Calculated properties

When Al_Mg in ordered Mg0.25Zn0.75Se in P-43m (an ordered alloy) is calculated with HSE06, the nearest-neighbour Al–Se distance, charge state +1 is 2.41 Å and the off-centre displacement of the Al atom at charge +1 is 0.00 Å.